Simulation summary

With r²SCAN, we obtain for Sn4Sb3 (R-3m) a spin polarisation of the current, negative for the minority spin of 0.00 %, a lowest plasma frequency of any direction of 4.21 eV, a highest plasma frequency of any direction of 6.16 eV, a resistivity times mean free path of 17.9 10⁻¹⁶ Ω m², a resistivity times mean free path, along the best axis of 15.1 10⁻¹⁶ Ω m² and a resistivity times mean free path, along the worst axis of 28.3 10⁻¹⁶ Ω m². Calculations on SnCdCu4 (F-43m) with r²SCAN yield a spin polarisation of the current, negative for the minority spin of 0.00 %, a lowest plasma frequency of any direction of 5.47 eV, a highest plasma frequency of any direction of 5.47 eV, a resistivity times mean free path of 16.0 10⁻¹⁶ Ω m², a resistivity times mean free path, along the best axis of 16.0 10⁻¹⁶ Ω m² and a resistivity times mean free path, along the worst axis of 16.0 10⁻¹⁶ Ω m². Calculations on Sc3S4 (R-3m) with r²SCAN yield a spin polarisation of the current, negative for the minority spin of 0.00 %, a lowest plasma frequency of any direction of 0.35 eV, a highest plasma frequency of any direction of 3.06 eV, a resistivity times mean free path of 33.8 10⁻¹⁶ Ω m², a resistivity times mean free path, along the best axis of 22.7 10⁻¹⁶ Ω m² and a root-mean-square Fermi velocity of 4.26 10⁵ m/s. Calculations on Na4CdTl3 (P-4m2) with r²SCAN yield a spin polarisation of the current, negative for the minority spin of 0.00 %, a lowest plasma frequency of any direction of 3.32 eV, a highest plasma frequency of any direction of 3.64 eV, a resistivity times mean free path of 29.7 10⁻¹⁶ Ω m², a resistivity times mean free path, along the best axis of 28.2 10⁻¹⁶ Ω m² and a resistivity times mean free path, along the worst axis of 33.0 10⁻¹⁶ Ω m². Calculations on Be4Si (I4/m) with r²SCAN yield a spin polarisation of the current, negative for the minority spin of 0.00 %, a lowest plasma frequency of any direction of 10.18 eV, a highest plasma frequency of any direction of 10.78 eV, a resistivity times mean free path of 5.5 10⁻¹⁶ Ω m², a resistivity times mean free path, along the best axis of 5.2 10⁻¹⁶ Ω m² and a resistivity times mean free path, along the worst axis of 5.7 10⁻¹⁶ Ω m². With r²SCAN, we obtain for OsPr3 (Pnma) a spin polarisation of the current, negative for the minority spin of 0.00 %, a lowest plasma frequency of any direction of 1.74 eV, a highest plasma frequency of any direction of 2.24 eV, a resistivity times mean free path of 31.7 10⁻¹⁶ Ω m², a resistivity times mean free path, along the best axis of 25.0 10⁻¹⁶ Ω m² and a resistivity times mean free path, along the worst axis of 37.8 10⁻¹⁶ Ω m². Calculations on Bi2O3F (Amm2) with r2SCAN+rVV10 yield a spin polarisation of the current, negative for the minority spin of 0.00 %, a root-mean-square Fermi velocity of 3.83 10⁵ m/s, a lowest plasma frequency of any direction of 2.18 eV, a resistivity times mean free path of 33.7 10⁻¹⁶ Ω m², a resistivity times mean free path, along the best axis of 28.9 10⁻¹⁶ Ω m² and a resistivity times mean free path, along the worst axis of 43.0 10⁻¹⁶ Ω m². With r2SCAN+rVV10, we obtain for In4Se (I4/m) a spin polarisation of the current, negative for the minority spin of 0.00 %, a root-mean-square Fermi velocity of 9.90 10⁵ m/s, a lowest plasma frequency of any direction of 5.74 eV, a resistivity times mean free path of 13.4 10⁻¹⁶ Ω m², a resistivity times mean free path, along the best axis of 10.7 10⁻¹⁶ Ω m² and a resistivity times mean free path, along the worst axis of 15.3 10⁻¹⁶ Ω m². With r²SCAN, we obtain for Nb2InO6 (P4_2/mnm) a spin polarisation of the current, negative for the minority spin of -19 %, a lowest plasma frequency of any direction of 0.29 eV, a highest plasma frequency of any direction of 0.42 eV, a resistivity times mean free path of 587.7 10⁻¹⁶ Ω m², a resistivity times mean free path, along the best axis of 446.5 10⁻¹⁶ Ω m² and a resistivity times mean free path, along the worst axis of 697.9 10⁻¹⁶ Ω m². Calculations on TiScH3 (P4/nmm) with r²SCAN yield a spin polarisation of the current, negative for the minority spin of 0.00 %, a lowest plasma frequency of any direction of 1.68 eV, a highest plasma frequency of any direction of 4.20 eV, a resistivity times mean free path of 14.9 10⁻¹⁶ Ω m², a resistivity times mean free path, along the best axis of 10.8 10⁻¹⁶ Ω m² and a resistivity times mean free path, along the worst axis of 61.2 10⁻¹⁶ Ω m². With r²SCAN, we obtain for In2GeAs (P-4m2) a spin polarisation of the current, negative for the minority spin of 0.00 %, a lowest plasma frequency of any direction of 2.45 eV, a highest plasma frequency of any direction of 4.39 eV, a resistivity times mean free path of 25.8 10⁻¹⁶ Ω m², a resistivity times mean free path, along the best axis of 20.3 10⁻¹⁶ Ω m² and a resistivity times mean free path, along the worst axis of 56.3 10⁻¹⁶ Ω m². With r²SCAN, we obtain for TaKTe3 (Pnma) a spin polarisation of the current, negative for the minority spin of 0.00 %, a lowest plasma frequency of any direction of 0.13 eV, a highest plasma frequency of any direction of 0.48 eV, a resistivity times mean free path, along the best axis of 565.8 10⁻¹⁶ Ω m², a root-mean-square Fermi velocity of 2.11 10⁵ m/s and a plasma frequency along a of 0.13 eV. Calculations on Sc6Ni7Ga16 (Fm-3m) with r²SCAN yield a spin polarisation of the current, negative for the minority spin of 0.00 %, a lowest plasma frequency of any direction of 2.36 eV, a highest plasma frequency of any direction of 2.36 eV, a resistivity times mean free path of 23.3 10⁻¹⁶ Ω m², a resistivity times mean free path, along the best axis of 23.3 10⁻¹⁶ Ω m² and a resistivity times mean free path, along the worst axis of 23.3 10⁻¹⁶ Ω m². With r²SCAN, we obtain for tetragonal RuTa a spin polarisation of the current, negative for the minority spin of 0.00 %, a lowest plasma frequency of any direction of 6.72 eV, a highest plasma frequency of any direction of 7.30 eV, a resistivity times mean free path of 6.1 10⁻¹⁶ Ω m², a resistivity times mean free path, along the best axis of 4.9 10⁻¹⁶ Ω m² and a resistivity times mean free path, along the worst axis of 6.9 10⁻¹⁶ Ω m². Calculations on Nb5O8F7 (C2/m) with r2SCAN+rVV10 yield a spin polarisation of the current, negative for the minority spin of 7 %, a root-mean-square Fermi velocity of 4.04 10⁵ m/s, a lowest plasma frequency of any direction of 2.22 eV, a resistivity times mean free path of 26.1 10⁻¹⁶ Ω m², a resistivity times mean free path, along the best axis of 19.9 10⁻¹⁶ Ω m² and a resistivity times mean free path, along the worst axis of 39.2 10⁻¹⁶ Ω m². With r²SCAN, we obtain for PdMg2La (Cmcm) a spin polarisation of the current, negative for the minority spin of 0.00 %, a lowest plasma frequency of any direction of 2.00 eV, a highest plasma frequency of any direction of 4.05 eV, a resistivity times mean free path of 22.1 10⁻¹⁶ Ω m², a resistivity times mean free path, along the best axis of 14.5 10⁻¹⁶ Ω m² and a resistivity times mean free path, along the worst axis of 44.3 10⁻¹⁶ Ω m². With r²SCAN, we obtain for CsCl-type RuSc a spin polarisation of the current, negative for the minority spin of 0.00 %, a lowest plasma frequency of any direction of 7.64 eV, a highest plasma frequency of any direction of 7.64 eV, a resistivity times mean free path of 6.5 10⁻¹⁶ Ω m², a resistivity times mean free path, along the best axis of 6.5 10⁻¹⁶ Ω m² and a resistivity times mean free path, along the worst axis of 6.5 10⁻¹⁶ Ω m². Calculations on PdIn (Pm-3m) with r2SCAN+rVV10 yield a spin polarisation of the current, negative for the minority spin of 0.00 %, a root-mean-square Fermi velocity of 11.91 10⁵ m/s, a lowest plasma frequency of any direction of 8.07 eV, a resistivity times mean free path of 9.0 10⁻¹⁶ Ω m², a resistivity times mean free path, along the best axis of 9.0 10⁻¹⁶ Ω m² and a resistivity times mean free path, along the worst axis of 9.0 10⁻¹⁶ Ω m². Calculations on TaO2 (Fm-3m) with r²SCAN yield a spin polarisation of the current, negative for the minority spin of 100 %, a lowest plasma frequency of any direction of 1.90 eV, a highest plasma frequency of any direction of 1.90 eV, a resistivity times mean free path of 27.8 10⁻¹⁶ Ω m², a resistivity times mean free path, along the best axis of 27.8 10⁻¹⁶ Ω m² and a resistivity times mean free path, along the worst axis of 27.8 10⁻¹⁶ Ω m². With r²SCAN, we obtain for ZrScN2 (P4/mmm) a spin polarisation of the current, negative for the minority spin of 0.00 %, a lowest plasma frequency of any direction of 6.50 eV, a highest plasma frequency of any direction of 6.55 eV, a resistivity times mean free path of 11.1 10⁻¹⁶ Ω m², a resistivity times mean free path, along the best axis of 11.0 10⁻¹⁶ Ω m² and a resistivity times mean free path, along the worst axis of 11.2 10⁻¹⁶ Ω m². With r2SCAN+rVV10, we obtain for PdBa2Cs6 (P-3m1) a spin polarisation of the current, negative for the minority spin of 0.00 %, a root-mean-square Fermi velocity of 4.27 10⁵ m/s, a lowest plasma frequency of any direction of 0.79 eV, a resistivity times mean free path of 40.0 10⁻¹⁶ Ω m², a resistivity times mean free path, along the best axis of 27.8 10⁻¹⁶ Ω m² and a resistivity times mean free path, along the worst axis of 311.9 10⁻¹⁶ Ω m². With r2SCAN+rVV10, we obtain for InZn3 (Cmcm) a spin polarisation of the current, negative for the minority spin of 0.00 %, a root-mean-square Fermi velocity of 13.92 10⁵ m/s, a lowest plasma frequency of any direction of 7.07 eV, a resistivity times mean free path of 10.1 10⁻¹⁶ Ω m², a resistivity times mean free path, along the best axis of 8.6 10⁻¹⁶ Ω m² and a resistivity times mean free path, along the worst axis of 14.0 10⁻¹⁶ Ω m². Calculations on Ni3Zr5Hf (Fmmm) with r²SCAN yield a spin polarisation of the current, negative for the minority spin of 0.00 %, a lowest plasma frequency of any direction of 2.28 eV, a highest plasma frequency of any direction of 2.76 eV, a resistivity times mean free path of 19.0 10⁻¹⁶ Ω m², a resistivity times mean free path, along the best axis of 15.7 10⁻¹⁶ Ω m² and a resistivity times mean free path, along the worst axis of 22.1 10⁻¹⁶ Ω m². With r²SCAN, we obtain for LiAg2Sb (P63/mmc) a spin polarisation of the current, negative for the minority spin of 0.00 %, a lowest plasma frequency of any direction of 1.90 eV, a highest plasma frequency of any direction of 3.22 eV, a resistivity times mean free path of 42.3 10⁻¹⁶ Ω m², a resistivity times mean free path, along the best axis of 25.7 10⁻¹⁶ Ω m² and a resistivity times mean free path, along the worst axis of 62.5 10⁻¹⁶ Ω m². With r2SCAN+D4, we obtain for Bi2Cd5 (R-3m) a spin polarisation of the current, negative for the minority spin of 0.00 %, a root-mean-square Fermi velocity of 9.98 10⁵ m/s, a plasma frequency along a of 7.58 eV, a plasma frequency along b of 7.58 eV, a plasma frequency along c of 4.44 eV and a lowest plasma frequency of any direction of 4.44 eV. Calculations on Au6Y2Ca (I4/mmm) with r²SCAN yield a spin polarisation of the current, negative for the minority spin of 0.00 %, a lowest plasma frequency of any direction of 3.67 eV, a highest plasma frequency of any direction of 4.37 eV, a resistivity times mean free path of 19.8 10⁻¹⁶ Ω m², a resistivity times mean free path, along the best axis of 17.5 10⁻¹⁶ Ω m² and a resistivity times mean free path, along the worst axis of 26.8 10⁻¹⁶ Ω m². With r2SCAN+D4, we obtain for HfCu (P4/nmm) a spin polarisation of the current, negative for the minority spin of 0.00 %, a root-mean-square Fermi velocity of 5.20 10⁵ m/s, a plasma frequency along a of 5.27 eV, a plasma frequency along b of 5.27 eV, a plasma frequency along c of 3.86 eV and a lowest plasma frequency of any direction of 3.86 eV. With r²SCAN, we obtain for PtGe2 (Pnnm) a spin polarisation of the current, negative for the minority spin of 0.00 %, a lowest plasma frequency of any direction of 3.90 eV, a highest plasma frequency of any direction of 5.00 eV, a resistivity times mean free path of 17.1 10⁻¹⁶ Ω m², a resistivity times mean free path, along the best axis of 14.0 10⁻¹⁶ Ω m² and a resistivity times mean free path, along the worst axis of 19.9 10⁻¹⁶ Ω m². With r²SCAN, we obtain for Nb2Ta4C5 (R-3m) a spin polarisation of the current, negative for the minority spin of 0.00 %, a lowest plasma frequency of any direction of 3.06 eV, a highest plasma frequency of any direction of 4.76 eV, a resistivity times mean free path of 16.5 10⁻¹⁶ Ω m², a resistivity times mean free path, along the best axis of 13.4 10⁻¹⁶ Ω m² and a resistivity times mean free path, along the worst axis of 30.1 10⁻¹⁶ Ω m². Calculations on Y3Te2Se2 (C2/m) with r2SCAN+rVV10 yield a spin polarisation of the current, negative for the minority spin of 0.00 %, a root-mean-square Fermi velocity of 6.27 10⁵ m/s, a lowest plasma frequency of any direction of 2.62 eV, a resistivity times mean free path of 32.9 10⁻¹⁶ Ω m², a resistivity times mean free path, along the best axis of 23.5 10⁻¹⁶ Ω m² and a resistivity times mean free path, along the worst axis of 44.1 10⁻¹⁶ Ω m². With r²SCAN, we obtain for ReYC2 (P6_3/mmc) a spin polarisation of the current, negative for the minority spin of 0.00 %, a lowest plasma frequency of any direction of 0.30 eV, a highest plasma frequency of any direction of 3.22 eV, a resistivity times mean free path of 45.8 10⁻¹⁶ Ω m², a resistivity times mean free path, along the best axis of 30.7 10⁻¹⁶ Ω m² and a root-mean-square Fermi velocity of 6.31 10⁵ m/s. Calculations on Mo3Te3I (R-3) with r²SCAN yield a spin polarisation of the current, negative for the minority spin of 0.00 %, a lowest plasma frequency of any direction of 1.11 eV, a highest plasma frequency of any direction of 1.28 eV, a resistivity times mean free path of 71.2 10⁻¹⁶ Ω m², a resistivity times mean free path, along the best axis of 56.8 10⁻¹⁶ Ω m² and a resistivity times mean free path, along the worst axis of 81.6 10⁻¹⁶ Ω m².